{"formula": "V2MoRu3 intermetallic", "sg": "P4/mmm", "case": "Vac_Mo^0, 24-atom simulation cell, with respect to the elemental phases", "xc": "r²SCAN", "formation enthalpy [eV]": 2.08}
{"formula": "Zr4C2SiSn", "sg": "P-6m2", "case": "Si_C^0, 32-atom simulation cell, with respect to the elemental phases", "xc": "HSE06", "remark": "doubtful: it includes the strain energy of another functional's geometry", "formation enthalpy [eV]": 2.50}